First-principles data

low-density amorphous InGaZnO4 (5.53 g/cm³), O atom (bonded to 2 In and 2 Zn at 1.96 to 2.30 Å), defect-free, quenched sample 7
functional: LAK on r2SCAN geometries
remark: such values missed their lab check; a learned potential made the glass
quadrupole coupling C_Q of ¹⁷O: -2.01 MHz

amorphous Ga-Zn mixed oxide with a molar Ga-to-Zn ratio of 1:2, O atom (bonded to 1 Ga and 2 Zn; to 1 Ga and 3 Zn without the defect; 3.39 Å from the defect) at an O vacancy holding one H (charge -1; as H on metal; the missing O was bonded to 1 Ga and 3 Zn; nearest metals Zn at 1.5 Å, Zn at 1.6 Å, Zn at 1.8 Å, Zn at 2.0 Å and Zn at 3.3 Å)
functional: r2SCAN
remark: such values missed their lab check; a learned potential made the glass; metals trap two of the electrons, and in HSE06 such forms are almost never as stable as charge +1
quadrupole coupling C_Q of ¹⁷O: 4.88 MHz
field-gradient asymmetry η: 0.17

amorphous In-Ga mixed oxide with a molar In-to-Ga ratio of 1:2, O atom (bonded to 2 In and 2 Ga; 2.22 Å from the defect) at an O vacancy (charge +2; the missing O was bonded to 2 In and 1 Ga; nearest metals Ga at 2.1 Å, In at 2.4 Å, In at 2.7 Å, Ga at 3.0 Å and Ga at 3.4 Å)
functional: HSE06 on r2SCAN geometries
remark: such values missed their lab check; a learned potential made the glass
quadrupole coupling C_Q of ¹⁷O: 2.22 MHz

amorphous In-Zn mixed oxide with a molar In-to-Zn ratio of 1:1, O atom (bonded to 1 In and 2 Zn; 2.87 Å from the defect) at an O vacancy (charge +2; the missing O was bonded to 3 In and 1 Zn; nearest metals In at 2.1 Å, Zn at 2.5 Å, In at 2.6 Å, In at 2.6 Å and In at 3.5 Å)
functional: HSE06 on r2SCAN geometries
remark: such values missed their lab check; a learned potential made the glass; includes a lasting rearrangement of the glass; the sign means little, as η is near 1
quadrupole coupling C_Q of ¹⁷O: 4.46 MHz

amorphous InGaZnO_x (In/Ga/Zn molar ratio 2/1/1), O atom (bonded to 2 In and 1 Zn; 3.57 Å from the defect) at interstitial H (charge -1; as H on metal; nearest metals Zn at 1.6 Å, In at 2.1 Å, Ga at 2.7 Å, Zn at 2.8 Å and In at 3.2 Å)
functional: r2SCAN
remark: such values missed their lab check; a learned potential made the glass; usually not the lowest form at this charge
quadrupole coupling C_Q of ¹⁷O: 2.57 MHz
field-gradient asymmetry η: 0.22

amorphous InGaZnO_x (In/Ga/Zn molar ratio 1/1/2), O atom (bonded to 2 In and 1 Zn at 2.03 to 2.08 Å), defect-free, quenched sample 4
functional: HSE06 on r2SCAN geometries
remark: such values missed their lab check; a learned potential made the glass
quadrupole coupling C_Q of ¹⁷O: 5.52 MHz

amorphous In-Zn oxide (In:Zn = 1:3), O atom (bonded to 1 In and 3 Zn; 3.61 Å from the defect) (the lower in coupling of 2 such) at an O vacancy holding two H (charge +2; as one H on metal and a hydroxyl; the missing O was bonded to 1 In and 3 Zn; nearest metals Zn at 2.0 Å, Zn at 2.3 Å, Zn at 2.4 Å, In at 2.4 Å and Zn at 3.2 Å)
functional: HSE06 on r2SCAN geometries
remark: such values missed their lab check; a learned potential made the glass
quadrupole coupling C_Q of ¹⁷O: -2.58 MHz

a-In2O3, O atom (bonded to 3 In at 2.06 to 2.17 Å), defect-free, quenched sample 4
functional: r2SCAN
remark: such values missed their lab check; a learned potential made the glass
quadrupole coupling C_Q of ¹⁷O: 3.65 MHz
field-gradient asymmetry η: 0.18